DFT results

compound	space group	case	theory	remark	result
Mo + Os system (two neutral atoms in free space)	-	lowest state found, head-on (180° c.m. scattering), c.m. energies	scalar-relativistic r²SCAN	not checked against measurements; lacks spin-orbit coupling, which matters here	distance of closest approach (at 1 eV) 1.686 Å; distance of closest approach (at 3 eV) 1.637 Å; distance of closest approach (at 10 eV) 1.526 Å; distance of closest approach (at 30 eV) 1.372 Å; distance of closest approach (at 100 eV) 1.158 Å
Si2N2O	Cmc2_1	nearest-neighbor H(i)–F(O) pair, charge -2, C1 symmetry, local vibrational mode: the only one, mainly a stretch of Si-H	r2SCAN	the structure may be metastable in r2SCAN	isotope shift of the harmonic wavenumber (D in place of the defect's H) -505.3 cm-1; harmonic H/D wavenumber ratio (D in place of the defect's H) 1.393
O + Cr system (two neutral atoms in free space)	-	lowest state found, head-on (180° c.m. scattering), c.m. energies	scalar-relativistic r²SCAN	not checked against measurements	distance of closest approach (at 1000 eV) 0.3687 Å; distance of closest approach (at 3000 eV) 0.2284 Å
Ir	Fm-3m	randomly distributed substitutional Cu on Ir sites, defect-to-lattice-site ratio 2.9:100	LDA on PBEsol geometries	-	density of states at the Fermi level 0.90 states/(eV atom)
OH-terminated m-HfO2(-111) (terminal OH: 2.3 nm⁻², bridging OH: 2.3 nm⁻²)	-	surface Hf atom (bonded to 6 O, and to Cl of the adsorbate; 1.6 Å below the adsorbate-free surface's top heavy atom) beside intact adsorbed SiMe3Cl, surface coverage 0.76 nm⁻²	r²SCAN+rVV10	at best metastable, as a reacted form is lower	shortest bond length Hf-O 2.03 Å; longest bond length Hf-O 2.24 Å; bond length Hf-Cl (to the adsorbate) 2.85 Å
*SiH2F → *SiHF + *H on t-MoSi2(112) (tetragonal phase, Si-terminated)	-	-	r²SCAN+rVV10//rev-vdW-DF2	the same calculation in rev-vdW-DF2 missed its lab check; the path may rise further; only an estimate, as no saddle converged	activation barrier from the adsorbed reactant 0.51 eV
amorphous TiO2 with 4.1 OH per nm²	-	tetrakis(dimethylamido)titanium adsorbed on a full inhibitor layer of aniline (bound by aniline + OH* → C6H6N* + H2O; 2.7 per nm²), less one molecule per cell,, 1.46 nm² cell	transition-state theory on HSE06-D3(BJ)//r²SCAN+rVV10	not checked against measurements; one patch of a glass that a learned potential made; with estimated vibrations	Arrhenius activation energy of molecular desorption (250 °C) 1.52 eV; log10 of the rate constant of molecular desorption in s⁻¹ (150 °C) 3.2; log10 of the rate constant of molecular desorption in s⁻¹ (250 °C) 6.7; log10 of the rate constant of molecular desorption in s⁻¹ (350 °C) 9.0
4H-SiC(0001) surface whose top silicon atoms each carry one chemisorbed OH	-	Hf atom (bonded to 4 I, and to 3 O of the surface) of intact adsorbed HfI4, surface coverage 1.02 nm⁻²	r²SCAN ΔSCF on r²SCAN+rVV10 geometries	its lab check passed, but had no case like this; an idealized termination; its calibration, in a metal, may not carry over; less sure for a transition metal in a compound	core-level Hf 4f7/2 binding energy (from the vacuum level of the adsorbate-free surface, calibrated to one measured line) 21.68 eV
SiICH2CHCH2* → CH2CHCH2* + SiI* step on Si-terminated RhSi(011), MnP prototype, with b < a < c	-	-	harmonic transition-state theory on rev-vdW-DF2	this method missed its lab check on barriers	log10 of the forward rate constant in s⁻¹ (200 °C) 4.6; log10 of the forward rate constant in s⁻¹ (300 °C) 6.4; log10 of the forward rate constant in s⁻¹ (400 °C) 7.6; log10 of the backward rate constant in s⁻¹ (300 °C, per site at unit coverages) 7.7
H-Si(100) surface (2×1, 1 H on each dimer atom)	-	etch step (*Si)2(*SiH)Si(CH3) + HCl(g) → (*Si)2SiCl(CH3) + *SiH2 (HCl breaking the Si-Si dimer bond), lateral cell size: 1.18 nm²	transition-state theory on r²SCAN+rVV10	this method missed its lab check on barriers	log10 of the rate of crossing the barrier in s⁻¹ (from the gas at 1 Torr, per free site, 25 °C) -14.7; log10 of the rate of crossing the barrier in s⁻¹ (from the gas at 1 Torr, per free site, 250 °C) -7.2; log10 of the rate of crossing the barrier in s⁻¹ (from the gas at 1 Torr, per free site, 600 °C) -3.0; log10 of the rate constant of crossing the barrier in s⁻¹ (from the adsorbed state, 25 °C) -7.8
rock salt ZnO with uncompensated vacancies on 2.08% of the O sites	-	fully relaxed Zn48O47 supercell	r²SCAN+rVV10	-	mean Bader charge of Zn 1.31 e; mean Bader charge of O -1.33 e
W(110) (clean surface)	-	reaction [C2H5O]* + Ru(EtCp)2 → EtCp* + [C2H5O]Ru(EtCp) (Ru(EtCp)2 = bis(ethylcyclopentadienyl)ruthenium) at a full inhibitor layer of ethanol (bound by EtOH → C2H5O* + ½ H2; 6.7 per nm²), 1.48 nm² periodic slab model	optB88-vdW//r²SCAN+rVV10	not checked against measurements; an inhibitor lifts off the surface, over an unknown barrier; from a constrained structure, not a true saddle	transition-state energy (relative to the separated reactants) 4.55 eV; activation barrier (from the adsorbed state) 5.38 eV
ZnInGaO4	R3m	point defect Nb(Ga), each chemical potential set to the energy per atom of the pure element	rev-vdW-DF2 with HSE06 band edges	not checked against measurements	formation energy with Fermi level in mid gap -3.13 eV; most stable charge with Fermi level in mid gap 2 e
hydroxylated alpha-Al2O3 (0001) surface with 15.3 bridging OH groups per square nanometre	-	reaction O-H* + Ti(OiPr)4 → O-Ti(OiPr)3* + iPrOH (first ligand exchange), 1.37 nm² simulation cell	transition-state theory on rev-vdW-DF2//r²SCAN+rVV10	r2SCAN+rVV10 missed its lab check on barriers	log10 of the rate constant of crossing the barrier in s⁻¹ (from the adsorbed state, 100 °C) 1.5; log10 of the rate constant of crossing the barrier in s⁻¹ (from the adsorbed state, 200 °C) 3.9; log10 of the rate constant of crossing the barrier in s⁻¹ (from the adsorbed state, 300 °C) 5.4; log10 of the rate constant of crossing the barrier in s⁻¹ (from the adsorbed state, 400 °C) 6.5
Cu(111) (clean surface)	-	reaction Ru(tmm)(CO)3 → Ru(tmm)(CO)2* + CO* (Ru(tmm)(CO)3 = tricarbonyl(trimethylenemethane)ruthenium) at a full inhibitor layer of hexanethiol (bound by HexSH → C6H13S* + ½ H2; 6.1 per nm²), 10 Pa gas pressure, 1.48 nm² cell	transition-state theory on rev-vdW-DF2//r²SCAN+rVV10	not checked against measurements; a surface atom is drawn up, over an unknown barrier; from a constrained structure, not a true saddle; with estimated vibrations	log10 of the rate constant of the reaction from the adsorbed state in s⁻¹ (250 °C) -71.2
single WS2 layer in the AcA position atop an AbA BaB-stacked MoS2 homobilayer	-	sites labeled bottom to top, uppercase for anions and lowercase for cations, strained to the same lattice parameter	r²SCAN+rVV10	not checked against measurements	electron transfer upward from layer 1 to layer 2 -0.10 ×10¹² cm⁻²; electron transfer upward from layer 2 to layer 3 0.77 ×10¹² cm⁻²
the reaction CH2OH* → CHOH* + H* on Si-terminated PtSi(011) (axes b < a < c)	-	-	harmonic transition-state theory on optB88-vdW//rev-vdW-DF2	the same calculation in rev-vdW-DF2 missed its lab check on barriers; the barrier may be too low, as DFT didn't follow the whole path	log10 of the forward rate constant in s⁻¹ (200 °C) -0.1; log10 of the forward rate constant in s⁻¹ (300 °C) 2.1; log10 of the forward rate constant in s⁻¹ (400 °C) 3.7; log10 of the backward rate constant in s⁻¹ (300 °C, per site at unit coverages) 5.1
the gas-phase dissociation BBr3(py) → BBr2(py) + Br	-	py: pyridine	ωB97M-V//ωB97X-D3(BJ)	not checked against measurements	bond dissociation energy at 0 K 2.94 eV
In-Ga-Zn oxide (amorphous, 1:3:6 metal atomic ratio)	-	Zn atom (bonded to 4 O; 3.62 Å from the defect) (the higher in coupling of 2 such) at interstitial H (charge +1; as a hydroxyl; nearest metals Zn at 2.2 Å, Zn at 2.4 Å, Zn at 2.4 Å, Ga at 2.6 Å and Zn at 2.8 Å)	LAK on r²SCAN geometries	such values missed their lab check; a learned potential made the glass; includes a lasting rearrangement of the glass	quadrupole coupling C_Q of ⁶⁷Zn 32.0 MHz
AlH(CH3)2(ads) → AlH(CH3)(ads) + CH3(ads) on Al3Sc(111) (Al/Sc termination, Al precoverage 16.4 nm⁻²)	-	periodic surface cell of 1.16 square nanometres	RPBE//rev-vdW-DF2	the surface itself rearranges; the layer rearranges into a lower form than its reference; an adsorbed state may be short-lived; counts from the reactant's rearranged layer	activation barrier from the adsorbed reactant 0.61 eV
bixbyite In2O3	-	nearest-neighbor v(O)–N(O) pair, minimum-energy geometry along the jump path	HSE06	a rival form or path lies close; not checked against measurements	lowest principal value of the elastic dipole (positive if it expands the crystal) (charge +1, Fermi level at the valence band top) 2.4 eV; middle principal value of the elastic dipole (positive if it expands the crystal) (charge +1, Fermi level at the valence band top) 4.6 eV; highest principal value of the elastic dipole (positive if it expands the crystal) (charge +1, Fermi level at the valence band top) 6.6 eV
vapor-phase Si2H6 addition to MoO2F2 producing MoO(SiH3O)(SiH3)F2	-	-	ωB97X-D3(BJ)	-	Hirshfeld charge on the Mo in the first reactant 1.10 e; Si-Si distance (reacting bond in the second reactant) 2.33 Å; Si-Si Mayer bond order (reacting bond in the second reactant) 0.95; Hirshfeld charge on the Si at the reaction site in the second reactant 0.2 e
wz-GaN:Mg,Ti with 8.33% Mg and 8.33% Ti as percentages of all cation sites	-	σ = 0, monodomain, single SQS configuration, Ga40Mg4Ti4N48	r²SCAN+rVV10	not checked against measurements	piezoelectric constant e33 0.99 C/m²; piezoelectric constant e31 -0.43 C/m²; piezoelectric constant e15 -0.26 C/m²; piezoelectric constant e31,f of a clamped film -0.74 C/m²
polar Pca2₁ phase of Hf0.5Zr0.5O2 with 6.25 cat.% Ge	-	(001) film, biaxial strain ε = -2%, one quasi-random cation arrangement in a Hf15Zr15Ge2O64 cell	r²SCAN+rVV10	not checked against measurements	lattice constant a 5.172 Å; lattice constant b 4.917 Å; lattice constant c 5.114 Å
cubic zinc-blende Al0.75Sc0.25N with 8.33% of the cations substituted by Zn and 8.33% by Si	-	fully relaxed, single Al28Sc12Si4Zn4N48 SQS	r²SCAN+rVV10	not checked against measurements	energy relative to the wurtzite phase 95.5 meV per formula unit
reaction Al(N(CH3)2)2(acac)* → Al(N(CH3)2)(acac)* + N(CH3)2* on Al-terminated θ-CuAl2(001)	-	acac: acetylacetonate	r²SCAN+rVV10//rev-vdW-DF2	this method puts whole depositions too far uphill	reaction energy (each species adsorbed separately) -0.03 eV
gas-phase reaction Al(N(CH3)2)2(MeCp) → AlH(N(CH3)2)2 + cyclo[C(CH2)CHCHCHCH]	-	-	CCSD(T)//PBE0-D3(BJ)	the same calculation in ωB97M-V missed its lab check on main-group barriers; a bond opens before this saddle, over an unknown barrier	activation enthalpy at 298 K (one step) 205.2 kJ/mol
excess Hf atom in non-crystalline Ta2N	-	relaxed from the largest voids, site-averaged	r2SCAN	not checked against measurements; a learned potential made the glass; the glass settled further at some sites	solution energy (against bulk Hf) -0.61 eV
S + Re system (two neutral atoms in free space)	-	collision treated classically, repulsive wall only, lowest state found, as a function of relative translational energy	scalar-relativistic CCSD(T)	not checked against measurements	momentum-transfer cross section (at 100 eV) 4.02 Å²; momentum-transfer cross section (at 300 eV) 2.53 Å²; momentum-transfer cross section (at 1000 eV) 1.35 Å²; momentum-transfer cross section (at 3000 eV) 0.690 Å²
In-Ga-Zn oxide (amorphous, 3:1:2 metal atomic ratio)	-	O atom (of a hydroxyl; neighbours Zn at 2.02 Å (which has 4 O), In at 2.24 Å (5 O); H at 0.985 Å; 0.98 Å from the defect) at interstitial H (charge -1; as a hydroxyl; nearest metals Zn at 2.4 Å, Zn at 2.4 Å, Zn at 2.6 Å, In at 2.6 Å and In at 2.7 Å)	LAK on r²SCAN geometries	such values missed their lab check; a learned potential made the glass; it may ionize in a larger cell; metals trap two of the electrons, and in HSE06 such forms are almost never as stable as charge +1; the sign means little, as η is near 1	quadrupole coupling C_Q of ¹⁷O -5.38 MHz; field-gradient asymmetry η 0.78
substrate-free HfO2 film with a thickness of 6 cation layers, cut parallel to the (001) plane of the polar Pca21 crystal	-	polar along c, 1×2 in-plane supercell, 2 ion pairs adsorbed (OH⁻ on the positive side, H⁺ on the negative side), 2 substitutional neodymium on hafnium sites and 1 oxygen vacancy per 52 Å² supercell, dopants in the cation plane nearest the positive polar surface	PBEsol on r²SCAN+rVV10 geometries	the same calculation in r2SCAN+rVV10 missed its lab check; the doped film is only metastable with the dopants in the middle	segregation energy from the film's middle (negative if favorable) -0.531 eV per Nd
the gas-phase reaction BBr3 + H2S → BBr2(SH) + HBr	-	-	r²SCAN-D4//PBE0-D3(BJ)	not checked against measurements	reaction enthalpy at 298 K -8.1 kJ/mol